Compound & Space group & Method & Remark & Result & experiment \\
\hline
TiTaWRu & P4mm, No. 99 & PET-MAD-S 1.6 (machine-learned potential) & - & elastic stiffness coefficient c$_{44}$ 78.90 GPa; VRH Poisson's ratio 0.295; polycrystalline P-wave velocity 4.808 km/s; S-wave velocity of the polycrystalline material 2.593 km/s; Debye temperature (elastic) 342.9 K & - \\
PdAu$_{4}$Ag$_{3}$ & I4/mmm, No. 139 & PET-OMat-S (machine-learned potential) & - & elastic stiffness coefficient c$_{44}$ 38.10 GPa; VRH Poisson's ratio 0.401; polycrystalline P-wave velocity 3.222 km/s; S-wave velocity of the polycrystalline material 1.308 km/s; Debye temperature (elastic) 169.9 K & - \\
ordered Sr$_{0.5}$Ca$_{0.5}$Ag & P4/mmm, No. 123 & PET-MAD-S 1.6 (machine-learned potential) & - & elastic stiffness coefficient c$_{44}$ 16.86 GPa; VRH Poisson's ratio 0.320; polycrystalline P-wave velocity 3.356 km/s; S-wave velocity of the polycrystalline material 1.728 km/s; Debye temperature (elastic) 191.8 K & - \\
BaIrRhP2 & I-4m2 & MACE-MPA-0 (machine-learned potential) & - & elastic stiffness coefficient c$_{44}$ 32.30 GPa; VRH Poisson's ratio 0.257; polycrystalline P-wave velocity 3.992 km/s; S-wave velocity of the polycrystalline material 2.284 km/s; Debye temperature (elastic) 276.0 K & - \\
Co$_{6}$BSn$_{2}$ & Fm$\bar{3}$m, No. 225 & r2SCAN & - & elastic stiffness coefficient c$_{44}$ 104.3 GPa; highest spin moment of any atom 0.694 μB; VRH Poisson's ratio 0.325; polycrystalline P-wave velocity 5.709 km/s; S-wave velocity of the polycrystalline material 2.910 km/s; Debye temperature (elastic) 427.6 K & - \\
MgHgZn2Te4 & I-4 & HSE06 & - & elastic stiffness coefficient c$_{44}$ 25.02 GPa; VRH Poisson's ratio 0.311; polycrystalline P-wave velocity 3.449 km/s; S-wave velocity of the polycrystalline material 1.807 km/s; Debye temperature (elastic) 190.2 K & - \\
TaMo$_{7}$ & R$\bar{3}$m, No. 166 & EAM (force field) & - & elastic stiffness coefficient c$_{44}$ 121.2 GPa; VRH Poisson's ratio 0.304; polycrystalline P-wave velocity 6.096 km/s; S-wave velocity of the polycrystalline material 3.235 km/s; Debye temperature (elastic) 428.4 K & - \\
HfZr2TiN4 & P3m1 & PET-MAD-S 1.6 (machine-learned potential) & - & elastic stiffness coefficient c$_{44}$ 143.9 GPa; VRH Poisson's ratio 0.202; polycrystalline P-wave velocity 7.364 km/s; S-wave velocity of the polycrystalline material 4.501 km/s; Debye temperature (elastic) 659.6 K & - \\
CaAu4Ag2 & I4/mmm & PET-OMat-S (machine-learned potential) & - & elastic stiffness coefficient c$_{44}$ 13.63 GPa; VRH Poisson's ratio 0.381; polycrystalline P-wave velocity 3.057 km/s; S-wave velocity of the polycrystalline material 1.341 km/s; Debye temperature (elastic) 165.9 K & - \\
Sc$_{6}$WSb$_{2}$ & P$\bar{6}$2m, No. 189 & PBEsol & - & elastic stiffness coefficient c$_{44}$ 58.38 GPa; VRH Poisson's ratio 0.253; polycrystalline P-wave velocity 4.925 km/s; S-wave velocity of the polycrystalline material 2.834 km/s; Debye temperature (elastic) 333.6 K & - \\
Cs2SnCl2I2 & I4/mmm & SevenNet-l3i5 (machine-learned potential) & - & elastic stiffness coefficient c$_{44}$ 0.92 GPa; VRH Poisson's ratio 0.356 & - \\
Zr$_{6}$Mn$_{7}$ & R$\bar{3}$m, No. 166 & MACE-MPA-0 (machine-learned potential) & - & elastic stiffness coefficient c$_{44}$ 22.55 GPa; VRH Poisson's ratio 0.382; polycrystalline P-wave velocity 4.222 km/s; S-wave velocity of the polycrystalline material 1.847 km/s; Debye temperature (elastic) 244.3 K & - \\
TiNbMn4 & P-3m1 & MACE-MPA-0 (machine-learned potential) & - & elastic stiffness coefficient c$_{44}$ 50.10 GPa; max. Γ phonon freq. (computed cell) 291.5 cm-1; VRH Poisson's ratio 0.356; polycrystalline P-wave velocity 5.766 km/s; S-wave velocity of the polycrystalline material 2.723 km/s; Debye temperature (elastic) 388.9 K & - \\
Mg$_{2}$Sc$_{2}$Co & I4/mmm, No. 139 & PET-OMat-S (machine-learned potential) & - & elastic stiffness coefficient c$_{44}$ 43.00 GPa; VRH Poisson's ratio 0.256; polycrystalline P-wave velocity 5.349 km/s; S-wave velocity of the polycrystalline material 3.065 km/s; Debye temperature (elastic) 372.3 K & - \\
RuRh$_{3}$ & I4/mmm, No. 139 & PET-OMAD-S (machine-learned potential) & - & elastic stiffness coefficient c$_{44}$ 211.4 GPa; VRH Poisson's ratio 0.233; polycrystalline P-wave velocity 6.516 km/s; S-wave velocity of the polycrystalline material 3.845 km/s; Debye temperature (elastic) 533.6 K & Rh0.75Ru0.25 (alloy, Fm-3m): Debye temperature 396.9 K (calorimetric, from 1.4 to 4.2 K data, low-temperature specific heat) \\
Rh$_{2}$Ni$_{3}$ & R$\bar{3}$m, No. 166 & r2SCAN & doubtful & elastic stiffness coefficient c$_{44}$ 101.0 GPa; VRH Poisson's ratio 0.280; polycrystalline P-wave velocity 6.110 km/s; S-wave velocity of the polycrystalline material 3.377 km/s; Debye temperature (elastic) 487.4 K & - \\
AgCuZn2 & I-4m2 & PET-MAD-S 1.6 (machine-learned potential) & - & elastic stiffness coefficient c$_{44}$ 46.65 GPa; VRH Poisson's ratio 0.389 & - \\
RhCu4Al5 & P4/m & PET-MAD-S 1.6 (machine-learned potential) & - & elastic stiffness coefficient c$_{44}$ 94.68 GPa; VRH Poisson's ratio 0.327; polycrystalline P-wave velocity 5.598 km/s; S-wave velocity of the polycrystalline material 2.840 km/s; Debye temperature (elastic) 403.5 K & - \\
NbNi$_{2}$Al$_{5}$ & I4/mmm, No. 139 & MACE-MPA-0 (machine-learned potential) & - & elastic stiffness coefficient c$_{44}$ 110.5 GPa; VRH Poisson's ratio 0.243; polycrystalline P-wave velocity 7.270 km/s; S-wave velocity of the polycrystalline material 4.237 km/s; Debye temperature (elastic) 582.8 K & - \\
La2CuSi & R3m & PET-OMAD-S (machine-learned potential) & doubtful: it relaxed to a cell whose proportions differ from the given one's by over 8% & elastic stiffness coefficient c$_{44}$ 25.28 GPa; VRH Poisson's ratio 0.296; polycrystalline P-wave velocity 3.752 km/s; S-wave velocity of the polycrystalline material 2.018 km/s; Debye temperature (elastic) 240.6 K & - \\
Mg$_{4}$Au$_{3}$Cu & R$\bar{3}$m, No. 166 & MACE-MPA-0 (machine-learned potential) & - & elastic stiffness coefficient c$_{44}$ 24.72 GPa; VRH Poisson's ratio 0.329; polycrystalline P-wave velocity 3.497 km/s; S-wave velocity of the polycrystalline material 1.764 km/s; Debye temperature (elastic) 227.0 K & - \\
TiIrRhAl & Imm2, No. 44 & MACE-MPA-0 (machine-learned potential) & - & elastic stiffness coefficient c$_{44}$ 107.9 GPa; VRH Poisson's ratio 0.322; polycrystalline P-wave velocity 5.814 km/s; S-wave velocity of the polycrystalline material 2.981 km/s; Debye temperature (elastic) 408.3 K & - \\
ScCo$_{2}$Sn & P4/mmm, No. 123 & MACE-MPA-0 (machine-learned potential) & - & elastic stiffness coefficient c$_{44}$ 54.78 GPa; VRH Poisson's ratio 0.297; polycrystalline P-wave velocity 4.935 km/s; S-wave velocity of the polycrystalline material 2.651 km/s; Debye temperature (elastic) 358.2 K & - \\
HfTi$_{3}$As$_{2}$P$_{2}$ & P3m1, No. 156 & PET-MAD-S 1.6 (machine-learned potential) & - & elastic stiffness coefficient c$_{44}$ 121.6 GPa; VRH Poisson's ratio 0.226; polycrystalline P-wave velocity 6.005 km/s; S-wave velocity of the polycrystalline material 3.574 km/s; Debye temperature (elastic) 459.6 K & - \\